DFT results

rev-vdW-DF2 gives an adlayer of MoCp on Mo/N-terminated β-Mo2N(001) (periodic surface cell of 1.62 square nanometres) (remark: not checked against measurements; lies above a mixture of thinner and denser layers in rev-vdW-DF2) a mean formation energy per adsorbate (1.2 per nm², against Mo(s), CH4(g) and H2(g)) of 5.00 eV and a mean formation energy per adsorbate (2.5 per nm², against Mo(s), CH4(g) and H2(g)) of 4.87 eV. harmonic transition-state theory on RPBE//rev-vdW-DF2 predicts that SiClCH₃* dissociation into CH₃* and SiCl* on Cu(111) has a log10 of the forward rate constant in s⁻¹ (200 °C) of -1.6, a log10 of the forward rate constant in s⁻¹ (300 °C) of 0.8, a log10 of the forward rate constant in s⁻¹ (400 °C) of 2.5 and a log10 of the backward rate constant in s⁻¹ (300 °C, per site at unit coverages) of 9.4. r2SCAN predicts that a Ga atom (bonded to 4 O; 3.66 Å from the defect) at an O vacancy holding two H (charge 0; as two H on metals; the missing O was bonded to 3 In; nearest metals In at 1.9 Å, In at 2.2 Å, In at 2.3 Å, Zn at 2.9 Å and Zn at 3.2 Å) in amorphous In-Ga-Zn oxide (In:Ga:Zn = 4:2:3) (remark: not checked against measurements; a learned potential made the glass; with the core hole its sign may differ) has an initial-state Ga 1s binding-energy shift (relative to its element's mean in the defect-free film) of -0.30 eV and an initial-state Ga 1s binding-energy shift (relative to the same atom without the defect) of -0.04 eV. ωB97M-V//ωB97X-D3(BJ) predicts that the gas-phase dissociation SiH2(NHtBu)2⁺ → SiH2(NHtBu)⁺ + NHtBu (remark: not checked against measurements) has a dissociation energy at 0 K of 2.50 eV.